According to PBEsol, SrCa<sub>2</sub>Cd (P4mm) has a bulk modulus of 21 GPa.